DFT results

a-InGaZnO (In:Ga:Zn = 1:3:6), O atom (bonded to 1 Ga and 3 Zn; 2.39 Å from the defect) at an O vacancy holding one H (charge -1; as H on metal; the missing O was bonded to 1 In, 1 Ga and 2 Zn; nearest metals Zn at 1.6 Å, Zn at 1.8 Å, Ga at 2.2 Å, In at 2.3 Å and Zn at 2.6 Å) by LAK on r2SCAN geometries (remark: such values missed their lab check; a learned potential made the glass; it may ionize in a larger cell; metals trap two of the electrons, and in HSE06 such forms are almost never as stable as charge +1) => ¹⁷O quadrupole coupling constant (C_Q) 1.31 MHz
shorted capacitor of polar (Pca21) ZrO2 (001) on Ti-ended TiN(111) and under Mo(110), 8 cation planes thick, rock-salt TiN and bcc Mo strained to fit the film, abrupt single-domain model, polarization counted from cubic fluorite, at the bottom electrode by PBEsol on r2SCAN+rVV10 geometries (remark: the same calculation in r2SCAN+rVV10 missed its lab check; a band edge is near the Fermi level in r2SCAN+rVV10, so carriers may spill into the film; electrons in the film probably pin an interface's barrier; includes any change in the interface's bonding) => ΔΦB for electrons (P away from electrode − P toward electrode) 0.52 eV
the reaction MoO2I2* → MoOI2* + O* on Mo(321) precovered with 7.2 CO per nm², 1.11 nm² cell by rev-vdW-DF2 (remark: the saddle has no imaginary mode on a rigid slab; the surface itself rearranges; the layer rearranges into a higher form than its reference, and a lower one may exist) => r(Mo···O) of the scissile bond in the transition structure 2.58 angstrom, net Bader charge of the adsorbate at the transition state -1.86 e, zero-point energy correction to the forward activation energy -0.01 eV
magnesia in No. 225, Fe interstitial defect, most stable configuration on the diffusion path by DFT-HSE06 (remark: a rival form or path lies close; the supercell may bias an open shell's anisotropy; not checked against measurements) => lowest eigenvalue of the elastic dipole tensor in charge state 0 (positive for lattice expansion) 22.2 eV, median of the three elastic dipole tensor eigenvalues for the defect with charge 0 (positive when the crystal tends to expand) 24.6 eV, largest principal value of the elastic dipole tensor in charge state 0 (positive for lattice expansion) 39.3 eV
HfZrO4 in Pc, Ga on Hf's site next to a vacancy of O, on the O site with 2 Hf + 1 Zr neighbours at a mean 2.11 Å, net spin 0 μB at charge +1 and 1 μB at charge 0, in a metastable form at charge +1 by HISS (remark: one charge is never the lowest (negative U); the host also self-traps holes; such barriers missed their lab check, and real ones can be far lower) => ΔEb for hole capture, q = 0 (classical, from potential energy curves along the configuration coordinate) 1.74 eV, activation barrier for capture of a hole at charge 0, Marcus model 1.92 eV
polar orthorhombic (Pca21) ZrO2 with Ga on 3.12% of the cation sites and V on 3.12% of the cation sites, stress-free, one quasi-random Zr30GaVO64 cell, single domain, axis 1 the long one and 3 along the polarization as counted from fluorite by DFT-HSE06 (remark: not checked against measurements) => C11 275 GPa, C22 383 GPa, C33 385 GPa, C23 128 GPa, C13 80 GPa, C12 108 GPa
Nb(CH₃O)₄(HCHO)···OH complex in the exit channel of the gas-phase abstraction reaction between Nb(CH₃O)₅ and atomic oxygen, triplet state by ωB97M-V//ωB97X-D3(BJ) (remark: not checked against measurements) => enthalpy change from the free reactants at 298 K -135.2 kJ/mol
amorphous In-Ga-Zn oxide (In:Ga:Zn = 2:3:1), Ga atom (bonded to 4 O at 1.81 to 1.87 Å) (the higher in coupling of 2 such), defect-free, quenched sample 4 by r2SCAN with semicore states (remark: such values missed their lab check; a learned potential made the glass) => ⁷¹Ga quadrupole coupling constant (C_Q) 20.9 MHz
a-InGaZnO (In:Ga:Zn = 1:1:2), O atom (bonded to 1 Ga and 2 Zn at 1.84 to 1.97 Å), non-defective cell, melt-quench realization 7 by LAK on r2SCAN geometries (remark: such values missed their lab check; a learned potential made the glass) => ¹⁷O quadrupole coupling constant (C_Q) 4.72 MHz
β-gallium(III) oxide, Ni dopant on a Ga site, 1×10²⁰ defects per cm³ on octahedral gallium sites, each of charge +1, ignoring scattering by free electrons and holes, mean over crystal directions by PBEsol (partly with r2SCAN force constants) + T-matrix and Boltzmann transport (remark: the same calculation in r2SCAN missed its lab check on dopants that give free carriers; the defect's scattering is probably a little low; the change in the bonds probably reaches beyond the atoms calculated) => κL at 200 K 25.6 W/(m K), κL at 400 K 11.6 W/(m K), κL at 600 K 7.59 W/(m K)
hafnium mononitride in No. 225, freestanding 0.39 nm thick membrane with (111) surface orientation, made, atomic layers: 3, termination: Hf on both faces by DFT-r2SCAN (remark: magnetic here, unlike the bulk, perhaps spuriously) => geometry-optimised interlayer separation (layers 1 and 2 from the top) 1.244 angstrom, geometry-optimised interlayer separation (layers 2 and 3 from the top) 1.244 angstrom
cobalt monosilicide in No. 198, one N atom captured by the Co monovacancy, N coordinated by 3 Si and 1 Co by PBEsol on rescaled r2SCAN geometries (remark: not checked against measurements) => binding energy of interstitial nitrogen to the vacancy excluding ZPE (positive for attraction) 0.83 eV, trapping energy of interstitial nitrogen at the vacancy (positive if trapping is favourable, including r2SCAN zero-point energy) 0.85 eV
zirconium disilicide in No. 63, indium impurity atoms dissolved, rich limits from the elemental reference phases or the onset of spontaneous vacancy formation, neglecting secondary compound phases by PBEsol on r2SCAN geometries (remark: not checked against measurements) => equilibrium interstitial diffusion activation energy Q in the Zr-rich limit, measured from its lowest-energy site 5.97 eV, equilibrium interstitial diffusion activation energy Q in the Si-rich limit, measured from its lowest-energy site 4.83 eV
reaction TiCpCl3* → Ti(cyclo[CCHCHCHCH])Cl3* + H* on Al-terminated γ-TiAl(110) precovered with 7.3 CH3 per nm², lateral cell area: 1.37 nm² by harmonic transition-state theory on r2SCAN+rVV10//rev-vdW-DF2 (remark: the same calculation in rev-vdW-DF2 missed its lab check on clean surfaces' barriers; the surface itself rearranges; the energy of spin polarization is rev-vdW-DF2's; the layer rearranges into a lower form than its reference; the barrier may be too high, as the path starts above the reactants' lowest state; counts from the reactant's rearranged layer; the top may be too high, as its layer is in a higher form than the reactant's; a lower path, on which other bonds change too, may exist; the slab's lower magnetic state isn't used; may be too fast, as any rise to the separated fragments isn't counted) => log10 kf(200 °C) in s⁻¹ -13.7, log10 kf(300 °C) in s⁻¹ -9.2, log10 kf(400 °C) in s⁻¹ -6.0
diamond-cubic germanium in No. 227, Au at a substitutional site, minimum-energy configuration at every charge state by DFT-r2SCAN (remark: the spin is unsure) => isotropic elastic dipole in charge state 0 (positive for lattice expansion) 2.1 eV
α-quartz silicon dioxide, Os dopant on a Si site, charge +2, spin 1, about C2 symmetry, nucleus: O with 1 Si at 1.74 Å and 1 Os at 1.78 Å, 1.78 Å from the atom with the most spin, mean of 2 alike by r2SCAN on HSE06 geometries (remark: the ground state is unsure) => oxygen-17 quadrupole coupling constant (QCC) -6.40 MHz, net spin within the atom's Voronoi cell 0.238 electrons